When oxygen-site nitrogen (N_O) in monoclinic zirconium dioxide in P2₁/c, #14 is calculated with r²SCAN, against HSE06's band edges, the classical capture barrier height in the configuration coordinate diagram is 1.20 eV and the photon energy at the acceptor emission maximum is 2.18 eV. When As on Se's site in CsYSe2 in R-3m is calculated with the study of a defect (r²SCAN+rVV10, against HSE06's band edges), the classical capture barrier height in the configuration coordinate diagram is 0.74 eV, the photon energy at the acceptor emission maximum is 1.17 eV and the ΔH_f of the defect at E_F = E_VBM + E_g/2 in its most favorable growth limit is 1.03 eV.